Calculated properties

gaseous BaCl, name: barium monochloride / CCSD(T)//ωB97X-D3(BJ) (remark: not checked against measurements) / vertical ionization energy 5.00 eV / IP_ad 5.00 eV / EA_vert 1.00 eV / EA (adiabatic) 1.07 eV / vertical electron detachment energy of the anion 1.06 eV
silicon carbide (SiC) [#186], substitutional Sn on the Si site at the (6,2) double Shockley stacking fault on the (0001) plane, 4H polytype, Zhdanov numbers counted towards the Si face, charge 0 / HSE06 on r2SCAN geometries (VASP) (remark: not checked against measurements) / ΔE<sub>seg</sub> = E(site nearest fault plane) − E(bulk hexagonal site) 0.040 eV / segregation energy at the most stable site near the fault (relative to the bulk hexagonal site, negative if bound) 0.040 eV
(110) surface of ZnF<sub>2</sub>, top Zn atom (originally bonded to 5 F) carrying 1 H (the surface has 1 F fewer), 1.65 nm² cell / r2SCAN+rVV10 (remark: a state may be metastable) / Bader charge on Zn 1.38 e / Δz(Zn), outward positive -0.41 Å / length of the shortest bond between Zn and a surface atom 2.02 Å / number of surface bonds retained by the Zn atom 4
clean (111) facet of Cu, reaction [C4H9S]* + Hf(NEtMe)4 → NEtMe* + [C4H9S]Hf(NEtMe)3* (Hf(NEtMe)4 = tetrakis(ethylmethylamido)hafnium) at a full inhibitor layer of butanethiol (bound by BuSH → C4H9S* + ½ H2; 6.1 per nm²), less one molecule per cell,, 1.48 nm² cell / optB88-vdW//r2SCAN+rVV10 (remark: not checked against measurements; a product has no bond to the surface, and might desorb; a surface atom is drawn up, over an unknown barrier; the separated products may be too high) / ΔE, separated reactants → separated products 3.24 eV
gallium(III) arsenide (GaAs), silicon in an interstitial position (Si<sub>i</sub>), charge +2, no free-carrier scattering, 1e20 defects/cm³ / PBEsol (partly with r2SCAN force constants) + T-matrix and Boltzmann transport (remark: the same calculation in r2SCAN missed its lab check on dopants that give free carriers; the defect's scattering is probably a little low; from a small supercell, whose images affect the defect strongly) / ⟨τ<sub>ph</sub>-def⁻¹⟩ at 0.5 THz 0.015 ns⁻¹ / ⟨τ<sub>ph</sub>-def⁻¹⟩ at 1 THz 0.34 ns⁻¹ / ⟨τ<sub>ph</sub>-def⁻¹⟩ at 1.5 THz 6.4 ns⁻¹ / ⟨τ<sub>ph</sub>-def⁻¹⟩ at 2 THz 42 ns⁻¹ / ⟨τ<sub>ph</sub>-def⁻¹⟩ at 3 THz 73 ns⁻¹ / ⟨τ<sub>ph</sub>-def⁻¹⟩ at 4 THz 230 ns⁻¹
cyclo[CCH(O)CH<sub>2</sub>CH<sub>2</sub>CCHCH<sub>2</sub>CH<sub>2</sub>]* → cyclo[CCH(O)CH<sub>2</sub>CH<sub>2</sub>CCHCH<sub>2</sub>CH]* + H* on Rh(211) / RPBE//rev-vdW-DF2 (remark: not checked against measurements) / energy change of the surface reaction, each species adsorbed on its own -0.47 eV
otherwise H-terminated Si(110), band of the scissor of SiH2 bonded to Ge and Si (one mode per cell) at the reacting site after the step Si2H6(g) → Si2H5* + H* (at two bonded surface atoms (bare Ge and bare Ge)), 1.3 nm² cell / PBEsol (remark: not checked against measurements; the product may have lower forms; rough, from few k-points) / absolute IR intensity A per cell (E ∥ surface, both directions summed) 11 km/mol
tetragonal barium titanium oxide, niobium-on-titanium substitution (NbTi) / DD-RSH-CAM (remark: the perfect host is probably unstable at 0 K; a further charge may be stable; this method missed its lab check) / highest stable charge state 1 e / lowest thermodynamically stable charge state 0.00 e
SiCl<sub>3</sub>I adsorbed on the Si-terminated HfSi(210) surface (b < c < a) / rev-vdW-DF2 (remark: this method missed its lab check on binding energies; an adsorbate has partly split) / ΔG of adsorption at 200 °C and a pressure of 10 Pa, harmonic adsorbate model -0.88 eV / ΔG of adsorption at 300 °C and a pressure of 10 Pa, harmonic adsorbate model -0.62 eV / ΔG of adsorption at 400 °C and a pressure of 10 Pa, harmonic adsorbate model -0.37 eV
interstitial C at the Si-terminated NiSi<sub>2</sub>(111) ∥ Ta-terminated WC-prototype TaN(0001) coincidence interface, one solute atom per 0.88 nm², matched at 7:12 surface cells, rotated by 10.9°, TaN strained by -1% and -1% / PBEsol (remark: the same calculation in r2SCAN missed its lab check; an idealized interface, with no sites tried inside the TaN; the conductor would break within itself first) / effect of solute on work of separation, per solute atom, Rice-Wang (positive = cohesion-enhancing, negative = embrittling), TaN-side fracture surface carrying the solute -0.82 eV
SiO<sub>2</sub>(101) surface (α-cristobalite) bearing 4.9 OH/nm² as single silanols, reaction O-WF5* + H2O → O-WF4(OH)* + HF (co-reactant's ligand exchange; following O-H* + WF6 → O-WF5* + HF; the grafted W is bonded to one O of the surface), 1.63 nm² cell / transition-state theory on HSE06-D3(BJ)//r2SCAN+rVV10 (remark: r2SCAN+rVV10 missed its lab check on barriers) / log₁₀ of the first-order rate constant for reaction from the adsorbed state, in s⁻¹, at 300 °C 3.4 / log₁₀ of the first-order rate constant for reaction from the adsorbed state, in s⁻¹, at 400 °C 4.4
CuAl2 [I4/mcm], randomly placed Cu atoms on Al sites, 6.2 per 100 lattice sites, or 9% of the Al sites / LDA on PBEsol geometries / density of states at the Fermi level 0.38 states/(eV atom)
TiN(111) covered by a complete O layer continuing the N sublattice, with H on one third of the O atoms, pentakis(dimethylamido)tantalum adsorbed, 0.93 nm² cell / rev-vdW-DF2//r2SCAN+rVV10 (remark: not checked against measurements) / adsorption energy for molecular (undissociated) adsorption, negative if favourable -0.94 eV
gas-phase reaction e + ZrClBr<sub>2</sub> → ZrBr<sub>2</sub> + Cl⁺ + 2e / ωB97M-V//ωB97X-D3(BJ) (remark: not checked against measurements) / thermochemical threshold E<sub>th</sub>(0 K) 18.22 eV
gas-phase dissociative ionization e⁻ + Rh(allyl)(CO)2 → Rh(CO)2⁺ + allyl + 2 e⁻ / B2GP-PLYP-D3(BJ)//ωB97X-D3(BJ) (remark: not checked against measurements; a ground state's spin is unsure) / thermochemical threshold E<sub>th</sub>(0 K) 11.48 eV
gas-phase reaction P(OiPr)3 + H2O → P(OH)(OiPr)2 + iPrOH / PBE0-D3(BJ) / imaginary frequency of the transition state (absolute value) 306 cm⁻¹ / interatomic distance between oxygen and hydrogen in the transition state, for the bond that breaks 1.470 Å / interatomic distance between phosphorus and oxygen in the transition state, for the bond that breaks 1.932 Å / d<sub>TS</sub>(O-H), forming bond 1.033 Å / d<sub>TS</sub>(P-O), forming bond 1.946 Å
reactant-complex minimum on the gas-phase potential energy surface for SiCl<sub>3</sub>(CH<sub>2</sub>CH<sub>2</sub>CH<sub>3</sub>) + Si(OSiH<sub>3</sub>)<sub>3</sub> → SiCl<sub>2</sub>(CH<sub>2</sub>CH<sub>2</sub>CH<sub>3</sub>) + SiCl(OSiH<sub>3</sub>)<sub>3</sub>, doublet; second reactant: a molecular model of an E′ centre, which is a threefold Si with an unpaired electron; surface modeled: silica / ωB97X-D3(BJ) / interatomic distance R(Si-Cl) for the bond cleaved during the reaction 2.04 Å / MBO of the Si–Cl bond that breaks in the reaction 1.15 / Si–Cl distance (bond formed in the reaction) 3.79 Å / Si-Cl MBO (bond formed on reaction) 0.00
the aqueous cleavage of the Si-Si bond of SiH(OSiH3)2-SiH3 (a cluster model of silicon's native oxide) by F⁻, 3 further explicit waters, etchant at 1 mol/L, associative path / DLPNO-CCSD(T)/CBS//B3LYP-D4 plus ωB97M-V/SMD solvation (remark: this method missed its lab check; B3LYP-D4 and ωB97M-V disagree, so the saddle may be misplaced) / overall free-energy barrier ΔG‡ (25 °C, largest climb from the reactants or any earlier minimum) 63.1 kJ mol⁻¹ / log10 k (Eyring, per bond, k in s⁻¹, 25 °C, 1 M etchant) 1.7
5-atom platinum cluster on oxygen-covered Ru(0001) (1/4 monolayer, hcp hollows, 2×2), unreacted with the surface / RPBE (remark: the same calculation in r2SCAN+rVV10 missed its lab check; a larger cell may hold a lower, longer shape; rests on an intact structure that is metastable against reacting with the surface) / energy of the heaped or upright form less the flat-lying form 0.18 eV
bixbyite scandium(III) oxide, fluorine-vacancy pair (FO–VO), in its lowest form at each charge / HSE06 (remark: not checked against measurements) / variation in defect formation energy with Fermi level at the top of the valence band, charge state +1, isotropic volume change of -1.5% 18 meV / variation in defect formation energy with Fermi level at the top of the valence band, charge state +1, isotropic volume change of +1.5% -25 meV / formation energy shift for q = +1 at E<sub>F</sub> = E<sub>V</sub> under -2% in-plane biaxial strain on (001), energetically preferred orientation 38 meV / formation energy shift for q = +1 at E<sub>F</sub> = E<sub>V</sub> under +2% in-plane biaxial strain on (001), energetically preferred orientation 16 meV / strain-induced shift in formation energy for the lowest-energy defect orientation, uniaxial stress along [110], -1% strain, q = +1, E<sub>F</sub> = E<sub>VBM</sub> 8 meV / strain-induced shift in formation energy for the lowest-energy defect orientation, uniaxial stress along [110], +1% strain, q = +1, E<sub>F</sub> = E<sub>VBM</sub> -6 meV
Ti(OiPr)4 adsorbed on fluorinated α-Al2O3(0001), with 15.3 bridging F per nm², coverage 0.73 per nm², intact / r2SCAN+rVV10 / net QTAIM charge of the adsorbate 0.04 e / vacuum-level change caused by the adsorbate -0.39 eV
SiC (4H polytype, (0001) face, H-covered), neutral Ga atom on Si's site, 0.98 nm² cell / HSE06-D3(BJ)//r2SCAN+rVV10 (remark: its k-points omit Γ, so the gap may be too wide) / calculated gap of the thin slab with its surface states (with Ga in the top atomic layer, without that site's H) 3.33 eV / highest occupied level of the slab (with Ga in the top atomic layer, without that site's H, relative to vacuum) -6.40 eV / lowest unoccupied level of the slab (with Ga in the top atomic layer, without that site's H, relative to vacuum) -3.08 eV
disordered RuO<sub>2</sub>/Ru(0001) with 3.8 OH nm⁻², a stand-in for ruthenium's native oxide, HfCl4 adsorbed on a full inhibitor layer of acetic acid (bound by AcOH + OH* → C2H3O2* + H2O; 3.8 per nm²), 1.57 nm² cell, gas at 10 Pa / transition-state theory on rev-vdW-DF2//r2SCAN+rVV10 (remark: not checked against measurements; its electronic state is in doubt; one patch of a glass that a learned potential made; with estimated vibrations) / log10 of the equilibrium fractional coverage by the intact molecule at 250 °C, ignoring reactions -0.3
clean (110) facet of Mo, reaction Hf(NMe2)4 → Hf(NMe2)3* + NMe2* (Hf(NMe2)4 = tetrakis(dimethylamido)hafnium) at a full inhibitor layer of acetylacetone (enol) (bound by Hacac → C5H7O2* + ½ H2; 3.3 per nm²), 1.54 nm² cell / r2SCAN+rVV10 (remark: not checked against measurements; from a constrained structure, not a true saddle; the inhibitors move aside, over an unknown barrier) / ΔE<sub>TS</sub> (vs. separated reactants) 4.00 eV / E<sub>TS</sub> − E<sub>IS</sub>, with the adsorbed state as initial state (IS) 4.77 eV / ΔE‡ shift of the TS level by the inhibitor (inhibited − uninhibited, best site on each) 7.20 eV
amorphous In-Ga-Zn oxide (In:Ga:Zn = 3:2:1), In atom (bonded to 6 O at 2.13 to 2.38 Å), defect-free, quenched sample 2 / HSE06 on r2SCAN geometries (remark: such values missed their lab check, which had only other elements; a learned potential made the glass) / C_Q (e²qQ/h) of ¹¹⁵In 165 MHz
amorphous In-Ga-Zn oxide (In:Ga:Zn = 1:2:1), O atom (of a hydroxyl; neighbours Ga at 1.89 Å (which has 4 O), In at 2.31 Å (6 O); H at 1.003 Å; 1.0 Å from the defect) at interstitial H (charge -1; as a hydroxyl; nearest metals Ga at 2.3 Å, In at 2.5 Å, Ga at 2.6 Å, In at 2.8 Å and Ga at 2.9 Å) / HSE06 on r2SCAN geometries (remark: such values missed their lab check; a learned potential made the glass; it may ionize in a larger cell; metals trap two of the electrons, and in HSE06 such forms are almost never as stable as charge +1; includes a lasting rearrangement of the glass) / NQCC C_Q for ¹⁷O 6.14 MHz / quadrupole asymmetry parameter η 0.36
gaseous Al(CH3)F2 / PBE0-D3(BJ) / permanent dipole moment 2.30 D / E(HOMO) -9.34 eV / calculated ΔE<sub>HOMO</sub>-LUMO 8.42 eV / zero-point energy, E<sub>ZPE</sub> 106.7 kJ mol⁻¹ / standard molar entropy at 298 K 315 J/(mol K)
titanium monosilicide (TiSi) [#62], freestanding 0.33 nm (100) film, 4 atomic layers, both faces Ti-terminated and cut 0.86 Å above the next Si layer, 300 K, current along [001] / PBEsol on rescaled r2SCAN geometries (remark: not checked against measurements; very sensitive to the Fermi level) / G<sub>ball</sub>/W (ΔE<sub>F</sub> = -0.2 eV) 3.04 G₀/nm / G<sub>ball</sub>/W (ΔE<sub>F</sub> = -0.1 eV) 1.93 G₀/nm / G<sub>ball</sub>/W (ΔE<sub>F</sub> = +0.1 eV) 1.40 G₀/nm / G<sub>ball</sub>/W (ΔE<sub>F</sub> = +0.2 eV) 3.56 G₀/nm
antiparallel-stacked bilayer SnSe<sub>2</sub> (AbC CbA), under a vertical pressure of 1 GPa, sites lettered from the bottom, anions in capitals / HSE06-D3(BJ) on r2SCAN+rVV10 geometries (remark: not checked against measurements; sensitive to the layer spacing, which this method didn't relax) / enthalpy relative to the AbC AcB stacking configuration 208.58 meV per unit cell
substrate-free ZrO<sub>2</sub> film 6 cation layers thick, cut parallel to the (100) plane of the antipolar Pbca crystal, indexed on a 10.1 × 5.3 × 5.1 Å cell, with 1 H2O taken up on each face per 27 Å² cell / r2SCAN+rVV10 (remark: not checked against measurements) / deviation of the cation interplanar spacing d_1,2 from its bulk value (planes indexed from the surface, averaged over the two film surfaces) -0.3 % / deviation of the cation interplanar spacing d_2,3 from its bulk value (planes indexed from the surface, averaged over the two film surfaces) 0.1 % / deviation of the cation interplanar spacing d_3,4 from its bulk value (planes indexed from the surface, averaged over the two film surfaces) -0.2 %
wurtzite GaN [P63mc], Rh on Ga's site, charge +2, no free-carrier scattering, 1e20 defects/cm³, averaged over directions / PBEsol (partly with r2SCAN force constants) + T-matrix and Boltzmann transport (remark: the same calculation in r2SCAN missed its lab check on dopants that give free carriers; the defect's scattering is probably a little low; from a small supercell, whose images affect the defect strongly) / phonon thermal conductivity degradation (T = 300 K) 46 % / additional thermal resistivity at room temperature 3.8 m K/kW
reaction Ga(NH<sub>2</sub>)<sub>3</sub>(g) → Ga(NH<sub>2</sub>)<sub>2</sub>(g) + NH<sub>2</sub>(g) / ωB97M-V//ωB97X-D3(BJ) (remark: not checked against measurements) / bond strength (BDE, 0 K) 3.82 eV